1. Cu3 O4 Zn1 in No. 25: MS-PBEl (remark: doubtful: it includes the strain energy of another functional's geometry) energy of formation -0.6 eV/atom
2. LaZn3 in P63/mmc: DFT (r2SCAN) density 6.574 g/cm³, mean distance to the nearest neighbour 2.781 Å, lattice constant a 6.753 Å, lattice constant c 4.286 Å, mean distance from the Zn site to its 6 nearest neighbours 2.669 Å